First-principles data

| formula | theory | remark | result |
|---|---|---|---|
| one Ar atom on free-standing monolayer 1H-MoS2 with a vacancy of one Mo and three of its S neighbours (cut from the upper face) | transition-state theory on HSE06-D3(BJ) on r²SCAN+rVV10 geometries | not checked against measurements; the defect has reconstructed, with an atom moved to another site; rough, by a factor of ten or more; no tunnelling | log10 of the permeation rate per pore in s⁻¹ from the gas at 1 bar and 25 °C -58.2; log10 of the permeation rate per pore in s⁻¹ from the gas at 1 bar and 400 °C -22.4 |
| one Cl atom on free-standing graphene with a single C vacancy whose 3 rim atoms are replaced by N | transition-state theory on HSE06-D3(BJ) on r²SCAN+rVV10 geometries | not checked against measurements; bonds of the sheet break open; the atom probably desorbs more easily than it passes; rough, by a factor of ten or more; no tunnelling | lg(k$_{cross}$/s⁻¹) for the barrier through the sheet (from the landing site, 25 °C) -86.2; lg(k$_{cross}$/s⁻¹) for the barrier through the sheet (from the landing site, 400 °C) -31.5 |
| single Se atom on free-standing monolayer h-BN with a four-atom hole (one N and its three neighbours) whose 6 edge atoms are each terminated by one H | transition-state theory on r²SCAN+rVV10 | not checked against measurements; the atom probably desorbs more easily than it passes; rough, by a factor of ten or more; no tunnelling | lg(k$_{cross}$/s⁻¹) for the barrier through the sheet (from the landing site, 25 °C) -15.3; log₁₀ of the TST pre-exponential factor in s⁻¹ for through-sheet crossing from the landing site, 25 °C 12.1; lg(k$_{cross}$/s⁻¹) for the barrier through the sheet (from the landing site, 400 °C) -0.1; log₁₀ of the TST pre-exponential factor in s⁻¹ for through-sheet crossing from the landing site, 400 °C 12.1 |
| one N atom on free-standing monolayer 1H-MoS2 with O in place of one S of the upper face | transition-state theory on HSE06-D3(BJ) on r²SCAN+rVV10 geometries | not checked against measurements; the atom probably desorbs more easily than it passes; rough, by a factor of ten or more; no tunnelling | log10(k / s⁻¹) for passage through the sheet from the landing site on approach from above, 25 °C -12.5; log10(k / s⁻¹) for passage through the sheet from the landing site on approach from above, 400 °C 1.3 |